amorphous InGaZnO4 with a low mass density of 5.24 g cm⁻³, O atom (neighbours In at 2.05 Å (which has 3 O), In at 2.05 Å (5 O), In at 2.14 Å (5 O); 2.2 Å from the defect) at an O vacancy (charge +1; the missing O was bonded to 3 In and 1 Zn; nearest metals In at 1.6 Å, In at 2.0 Å, In at 2.8 Å, Zn at 2.8 Å and Zn at 3.3 Å); r2SCAN (remark: not checked against measurements; a learned potential made the glass; this form is never the stable one in HSE06); isotropic ¹⁷O hyperfine coupling -29.0 MHz; principal ¹⁷O hyperfine value (smallest in size) -17.3 MHz; principal ¹⁷O hyperfine value (middle in size) -17.4 MHz; principal ¹⁷O hyperfine value (largest in size) -52.2 MHz